Calculated properties

| Formula | Space group | Method | Largest atomic moment [μB] | Magnetisation [T] | Lead of parallel spins over the best other order [meV per magnetic atom] |
|---|---|---|---|---|---|
| CsEuCl3 | Pm-3m | DFT-r2SCAN | 6.85 | 0.46 | 1 |